Computed values

WC run on NaSnBi2 [P4/mmm] finished: volume per atom = 28.9 A^3/atom
DFT-PBE run on ordered In0.5Al0.5P0.5Sb0.5 [R3m] finished: electronic density of states near the Fermi level (within about 0.4 eV) = 0.113 states/eV per atom
DFT-PBEsol run on Li2O [Fm-3m], (111) surface, 21.4 Å film (remark: doubtful: it includes the strain energy of another functional's geometry) finished: surface energy σ = 0.63 J/m²
DFT-PBEsol run on Pb6SeTe5 [P-3m1], (10-10) surface, 7.8 Å film finished: electron affinity = 4.15 eV
LDA+SOC run on AlCu, (11-20) film, about 10 Å thick, with Ga for the outermost Al finished: E_vac − E_F = 4.51 eV
HSEsol run on KCaCO3F [P-6m2] finished: theoretical widest gap in the density of states around E_F = 6.014 eV, theoretical energy gap between occupied and unoccupied states = 6.014 eV
DFT-PBE run on LiSbSe2 [R-3m] finished: theoretical widest gap in the density of states around E_F = 0.590 eV, theoretical energy gap between occupied and unoccupied states = 0.590 eV
GFN1-xTB (tight binding) run on CaCl2-type TiO2 [Pnnm], F substituting for O, under -1.5% of biaxial strain in the (100) plane, 1 in 32 (remark: doubtful: it relaxed to a cell whose proportions differ from the given one's by over 8%) finished: theoretical widest gap in the density of states around E_F = 1.829 eV, theoretical energy gap between occupied and unoccupied states = 0.000 eV [experiment: undoped TiO2 (anatase, I41/amd): band gap = 3.2 eV (bulk)]